Simulation summary

Y2Si(PO4)2(P2O7) (#18) | r2SCAN | n-type DOS effective mass 0.56 m_e | effective DOS N_c (T = 300 K) 1e+19 cm^-3 | energy separation to the next conduction band 0.42 eV | hole effective mass 4.0 m_e | density of states effective mass of holes 5.6 m_e | valence-band effective DOS at 300 K 3.4e+20 cm^-3
LaY2Bi3 (P-3m1) | r2SCAN+rVV10 | mean Bader charge on lanthanum atoms 1.54 e | mean Bader charge on yttrium atoms 1.71 e | mean Bader charge on bismuth atoms -1.65 e